Calculations on In2Ag5Cd in I4/mmm with SevenNet-0 (machine-learned potential) yield an incompressibility of 75 GPa.

Calculations on rock-salt NbC in Fm-3m with PET-MAD-S 1.6 (machine-learned potential) yield an incompressibility of 215 GPa. When it is measured, the bulk modulus is 320 GPa (298 K, isothermal).